Sr₃MnAsF₅ (P6₃mc)
functional: HSE06
largest atomic moment: 4.01 μB
magnetisation: 0.00 T
lead of parallel spins over the best other order: -93 meV per magnetic atom

TaCoAs2 (Pnma)
functional: r²SCAN+rVV10
largest atomic moment: 0.98 μB
magnetisation: 0.00 T
size of the spin polarisation at Fermi level: 0.00 %
lead of parallel spins over the best other order: -17 meV per magnetic atom